Calculated properties

| crystal | space group | functional | distance to the convex hull [meV atom⁻¹] | crystal binding energy relative to isolated atoms [eV/atom] | mass density [g/cc] |
|---|---|---|---|---|---|
| K3SrMg2Cl9 | P-3m1 | r2SCAN+rVV10 | 66 | 3.70 | 2.30 |